DFT results

AM05 predicts that ordered Mg0.75Zn0.25O [C2/m] ((100) biaxial strain, ε∥ = +1.5%, ε⊥ = 0) has a theoretical direct gap Eg,dir of 3.511 eV.
rev-vdW-DF2 predicts that orthorhombic LaLuO3 (-2% uniaxial deformation along [100]) has a theoretical direct gap Eg,dir of 4.468 eV. When unstrained LaLuO3 (perovskite, Pnma) is measured, the optical gap is 5.6 eV.
SOGGA gives Sr3Ga3Ge2SbO14 [P321] ((0001) biaxial strain, ε = +1.5%) a theoretical direct gap Eg,dir of 3.196 eV.
GGA-PBEsol predicts that BaPb2N2 [P-3m1] (in the unit cell of BaCd2N2) (remark: doubtful: the gap is so narrow that the bands may be crossed or inverted) has a theoretical direct gap Eg,dir of 0.410 eV.